r2SCAN+rVV10 gives NiS3TeV (No. 156) an E_f of -0.61 eV atom⁻¹.

r2SCAN predicts that HfRuW (No. 99) has an E_f of -0.46 eV atom⁻¹.

r2SCAN gives AlCu3O6 (No. 10) an E_f of -1.23 eV atom⁻¹.

r2SCAN+rVV10 predicts that PdTiS2 (P21/m) has an E_f of -1.09 eV atom⁻¹.

r2SCAN gives AlBeInS6Si (No. 144) an E_f of -0.93 eV atom⁻¹.

r2SCAN+rVV10 gives ordered NiSe0.5S0.5 (No. 81) an E_f of -0.33 eV atom⁻¹.

r2SCAN predicts that LaO5RuSi (No. 166) has an E_f of -2.45 eV atom⁻¹.

r2SCAN+rVV10 gives Zn2OTe (Cm) an E_f of -0.94 eV atom⁻¹.

r2SCAN+rVV10 predicts that AuCuSe5Ta2 (No. 63) has an E_f of -0.48 eV atom⁻¹.

r2SCAN gives HfSi2N4 (C2/c) an E_f of -1.40 eV atom⁻¹.

r2SCAN predicts that stannite-type CoCu2GeS4 has an E_f of -0.46 eV atom⁻¹.

r2SCAN predicts that Au3O6Y (No. 148) has an E_f of -1.04 eV atom⁻¹.